formula, symmetry, case, method, remark, result
Zr3Au2In, P4/mmm, -, DFT (r2SCAN), -, cell length a 3.128 Å; unit-cell parameter c 12.45 Å
(11-20)-oriented ZnCd4S4Te surface, R3m, 8.3 Å film, hybrid DFT (HSE06), -, surface formation energy 0.2 J/m²
KCdCO3F, P-6c2, "neutral Cd vacancy, 42-atom cell", r2SCAN+rVV10, "doubtful: the moment doesn't fit the electron count, so bands are partly filled on this k-mesh", net spin magnetisation per cell 1.368 μB; largest local spin magnetic moment μ_spin 0.142 μB
Cd3ZnAs4O14, P1, -, DFT (r2SCAN), -, electron effective mass m* 0.30 m0
Zr5Rh2Pt, Fmmm, "Fe substituting for Rh, 1 in 8", DFT (r2SCAN), -, substitution energy E_sub 1.7 eV
Cu6PtPdCdMg3, R3m, -, DFT (PBEsol), -, computed bandgap 0.0 eV
SiGe, P63mc, "neutral Ge-site vacancy (site 1 of 3), 36-atom cell, Ge-rich", MACE-MPA-0 (machine-learned potential), -, E_f 2.8 eV
Cs2GeF2Cl4, I4/mmm, "substitutional Ga on the Ge site, 1 in 4", DFT (r2SCAN), -, "cell length a 6.908 Å; unit-cell parameter c 10.54 Å; ⟨dNN⟩ (dopant site, 2-fold coordination) 1.854 Å; relative change in volume per atom -1.767 %"
GaAl5Ni4Pt2, I4mm, far pair, r2SCAN+rVV10, -, electronic DOS in a window of about ±0.4 eV centered on the Fermi energy 0.391 states/eV per atom
La9Ga4, I4/m, "(101) surface, 4.7 Å film", DFT (PBEsol), -, electronic DOS in a window of about ±0.2 eV centered on the Fermi energy 1.863 states/eV per atom
suredaite (SnPbS3), -, "substitutional Al on the Sn site, 1 in 8", vdW-DF-C09, doubtful: it includes the strain energy of another functional's geometry, substitution energy E_sub -1.1 eV
GaIn3Pt2Ca2, Cm, -, DFT (PBEsol), -, electronic DOS in a window of about ±0.4 eV centered on the Fermi energy 0.412 states/eV per atom